Simulation summary

With DFT (PBEsol), we obtain for a (101) slab of Hf<sub>5</sub>Te<sub>4</sub> in I4/m (7.0 Å slab) a vacuum work function of 3.8 eV.

Calculations on the neutral Se vacancy (site 2 of 2) in a sheet of Hf<sub>2</sub>S<sub>3</sub>Se (36 atoms per supercell) with r²SCAN+rVV10 yield a vacuum work function of 4.8 eV.

Calculations on a (100) slab of BaPt<sub>2</sub>GeBi in P2<sub>1</sub>/m (19.1 Å slab) with r²SCAN+SOC yield a vacuum work function of 3.6 eV.

With BEEF-vdW, we obtain for a (001) slab of Ru<sub>2</sub>O<sub>5</sub> in C2/m (9.7 Å slab) a vacuum work function of 6.9 eV.

With optB88-vdW, we obtain for the (11-20) surface of TaMoN2 in P-6m2 (7.2 Å film) a vacuum work function of 3.8 eV.

Calculations on a film, in (110) orientation, of MoPtPd (~11 Å thick, indexed on the ordered crystal's axes, outermost Pd replaced by Ni) with DFT (PBEsol) yield a vacuum work function of 5.2 eV.

Calculations on a (010) slab of PtPdTe<sub>2</sub>Se<sub>2</sub> in P2<sub>1</sub>/c (16.3 Å slab) with DFT (PBEsol) yield a vacuum work function of 4.9 eV.

Calculations on a (100) slab of β-TiCu<sub>4</sub> (4.5 Å slab) with r²SCAN+D3(BJ) yield a vacuum work function of 4.6 eV.

Calculations on a (010) slab of SrPd<sub>2</sub>Al in Pmmn (10.3 Å slab) with HSE06 hybrid DFT yield a vacuum work function of 3.7 eV.

With HSEsol, we obtain for a (110) film of Mg3RhCu2 (about 9 Å thick, with In for the outermost Mg) a vacuum work function of 4.5 eV.

With HSE06 hybrid DFT, we obtain for a (100) slab of ZrCuGa in Pnma (6.5 Å slab) a vacuum work function of 4.5 eV.

Calculations on a (010) slab of WRh<sub>2</sub>Co in Ama2 (9.2 Å slab) with HSE06 hybrid DFT (remark: doubtful) yield a vacuum work function of 4.9 eV.

Calculations on the (11-20) surface of BaSrCu2Si2 in P-3m1 (8.2 Å film) with r²SCAN+SOC yield a vacuum work function of 3.1 eV.

With r²SCAN+SOC, we obtain for a (101) slab of RuRh<sub>4</sub>Al<sub>5</sub> in P4/mmm (8.7 Å slab) a vacuum work function of 3.9 eV.

Calculations on a (110) slab of MgScNi in P4/mmm (6.7 Å slab) with r2SCAN meta-GGA yield a vacuum work function of 3.6 eV.

With r2SCAN meta-GGA, we obtain for a (110) slab of V<sub>2</sub>MoPd in P4/mmm (10.8 Å slab) a vacuum work function of 4.6 eV.

Calculations on a (010) slab of Sc<sub>6</sub>Ir<sub>5</sub>Pt in Cmmm (19.9 Å slab) with DFT-LDA yield a vacuum work function of 3.8 eV.

With HSE06 hybrid DFT, we obtain for a (100) slab of MoAl in P4/nmm (6.4 Å slab) a vacuum work function of 3.9 eV.

Calculations on a (110) film of PdNi4 (about 8 Å thick ({210} on the underlying cubic axes)) with DFT (PBEsol) yield a vacuum work function of 4.5 eV.

With HSE06 hybrid DFT, we obtain for a film, in (11-20) orientation, of Mg<sub>2</sub>LaZn<sub>2</sub>Sn<sub>2</sub> (~9 Å thick, indexed on the ordered crystal's axes, outermost Mg replaced by In) a vacuum work function of 3.9 eV.

With r2SCAN meta-GGA, we obtain for a (100) slab of TaW<sub>5</sub>Mo in Fmm2 (7.9 Å slab) a vacuum work function of 4.2 eV.

With r2SCAN meta-GGA, we obtain for the (100) surface of BaPd2Al in Pmmn (8.6 Å film) a vacuum work function of 3.0 eV.

Calculations on a (100) slab of Mn<sub>3</sub>Ga<sub>2</sub>Al<sub>2</sub> in C2/m (12.1 Å slab) with N12 yield a vacuum work function of 4.2 eV.

Calculations on a (110) slab of Sc<sub>5</sub>Co<sub>4</sub>Cu in P4/mmm (6.5 Å slab) with optB88-vdW yield a vacuum work function of 3.4 eV.

With r2SCAN meta-GGA, we obtain for the (100) surface of Co3NiSiGe in Pmn21 (3.7 Å film) a vacuum work function of 4.5 eV.

With r2SCAN meta-GGA, we obtain for a film, in (010) orientation, of FeCo<sub>5</sub> (thickness: approx. 10 Å) a vacuum work function of 4.4 eV.

Calculations on a (100) slab of LaCuAlSi<sub>2</sub> in I-4m2 (6.1 Å slab) with HSE06 hybrid DFT yield a vacuum work function of 3.8 eV.

Calculations on a (100) slab of CoNi<sub>2</sub>Al<sub>4</sub> in C2/m (8.7 Å slab) with DFT (PBEsol) yield a vacuum work function of 4.3 eV.

With mTASK, we obtain for substitutional Ta on the W site (next to 6 Se) in a sheet of W<sub>2</sub>Mo<sub>3</sub>S<sub>2</sub>Se<sub>8</sub> (Ta doping level: 16.7%) a vacuum work function of 5.4 eV.

Calculations on a (001) slab of CuSn<sub>2</sub> in Pnma (11.7 Å slab) with HISS+SOC yield a vacuum work function of 4.7 eV.

Calculations on a (110) slab of NbRu<sub>3</sub>Co<sub>2</sub>Al<sub>4</sub> in P4mm (6.4 Å slab) with HSE06 hybrid DFT yield a vacuum work function of 4.7 eV.

With r2SCAN meta-GGA, we obtain for a (100) slab of Mg<sub>2</sub>Sn<sub>5</sub> in P4/mbm (10.4 Å slab) a vacuum work function of 4.1 eV.